Within r2SCAN+rVV10, the band of the bend of OH bonded to Si (the highest in wavenumber of 3 such; one mode per cell) at the reacting site after the step (O)2Hf(NEtMe)2* + H2O → (O)2Hf(NEtMe)(OH)* + HNEtMe (earlier: Hf(NEtMe)4 binds at O-H and loses NEtMe as HNEtMe, then the grafted group loses NEtMe as HNEtMe to another O-H) on a-SiO₂ terminated by OH at an areal density of 4.1 nm⁻² (1.5 nm² supercell) (remark: not checked against measurements; one small patch, and a learned potential made the glass; the product may have lower forms) is found to have an infrared intensity (per cell, field normal to the surface) of 34 km/mol.